DFT results

compound, case, method, Bader net atomic charge of the reacting Cu at the saddle point [e], Bader net atomic charge of the reacting O at the saddle point [e], Bader net atomic charge of the reacting H at the saddle point [e]
"Cu (111), bare", "reaction Hhfac → hfac* + H* (by O-H scission; Hhfac = hexafluoroacetylacetone (enol)), 0.88 nm² periodic slab model", r2SCAN+rVV10, 0.14, -1.13, 0.18